r²SCAN gives ordered InAs0.25P0.25Sb0.5 (I-4) (strained +2.25% in shear between [001] and [110]) a computed band gap of 0.15 eV.

vdW-DF3-opt1 predicts that carbon disulphide (P42/mnm) (at 2 GPa) has a computed band gap of 1.96 eV.

When Bi2Sn2O7 (phase not stated) is measured, the optical gap is 2.75 eV (Tauc plot, hydrothermal powder, UV-vis diffuse reflectance). HSE06 predicts that pyrochlore bismuth pyrostannate has a computed band gap of 3.86 eV.

HSE06 predicts that C8H4Cr2O8P2 (Cmce) has a computed band gap of 3.14 eV.

v2-sregTM gives VW3S3Se5 (P3m1) a computed band gap of 0.00 eV.

HSE06 predicts that BaO7Sc4 (Pmn21) (at the lattice parameters of BaGa4O7) has a computed band gap of 5.69 eV.

r²SCAN predicts that C5STi6 (C2/m) (at 3 GPa) has a computed band gap of 0.00 eV.

TM predicts that MgHfPd2 (Cmmm) has a computed band gap of 0.00 eV.